Calculated properties

Compound & Space group & System & Method & Remark & Result \\
\hline
NiAg3 & #129 & - & optPBE-vdW & doubtful: it includes the strain energy of another functional's geometry & formation energy 0.11 eV per atom \\
TiNb4Mo & #216 & - & AM05 & - & volume 17.9 Å³ per atom \\
CsScMnI6 & #149 & -1.5% (0001) biaxial strain & B1WC & - & largest spin moment on one atom 4.453 μB \\
NaLiAuF6 & P-31c & - & BLYP & - & computed band gap 0.00 eV \\
BaLaMn2S5 & #123 & -0.75% (001) biaxial strain & PBEsol & - & mean in-plane stress, positive in tension -1.239 GPa \\
ZrNb3C2P2 & #156 & - & vdW-DF3-opt1 & - & formation energy -0.98 eV per atom \\
InSeO3H & #2 & - & PBEsol & - & density 5.028 g/cm³; mean distance to the nearest neighbour 1.752 Å; lattice constant a 3.799 Å; lattice constant b 6.549 Å; lattice constant c 6.660 Å; mean distance from the H site to its 2 nearest neighbours 1.906 Å \\
In4Al3N7 & #160 & - & r²SCAN & - & formation energy -0.42 eV per atom \\